DFT results

Compound; Symmetry; System; Method; Remark; Principal ⁵⁷Fe hyperfine value (smallest in size) [MHz]; Principal ⁵⁷Fe hyperfine value (middle in size) [MHz]; Principal ⁵⁷Fe hyperfine value (largest in size) [MHz]; Core-polarization part of the isotropic ⁵⁷Fe hyperfine coupling [MHz]
beta-Ga2O3; C2/m, monoclinic; Fe–Ca complex (Fe_Ga–Ca_Ga), charge +1, spin 3/2, on the Ga site with 6 O at a mean 2.00 Å and the Ga site with 6 O at a mean 2.00 Å, about C1 symmetry, nucleus: Fe with 6 O at 1.74 to 1.96 Å, part of the defect and with the most spin; HSE; "transition-metal guests' couplings missed their lab check; the ground state is unsure; the orbital term is left out, and may be large"; -13.5; -14.0; -15.8; -31.9